At the DFT-HSE06 level, Mg2HfTiN4 (P2/m) (+0.5% uniaxial strain along [001]) shows a lattice parameter along the a axis of 5.344 angstrom, a b of 3.087 angstrom, a lattice parameter c of 5.369 angstrom, a calculated density of 6.587 g/cm^3, an average nearest-neighbor distance of 2.145 angstrom and a shortest bond length from Mg to its first coordination sphere of 2.212 angstrom. At the HISS+SOC level, Pd2CuAs (Fm-3m) shows an electronic density of states near the Fermi level (within about 0.2 eV) of 0.279 states/eV per atom and a mean carrier speed at the Fermi energy of 9.412 10⁵ m/s. According to r2SCAN+SOC, intermetallic Ti₂W (Cmcm) has an electronic density of states near the Fermi level (within about 0.2 eV) of 1.171 states/eV per atom. According to DFT (LDA), intermetallic CaMgPt₂Al (I4̄m2) has an atomic volume of 18.7 Å³/atom.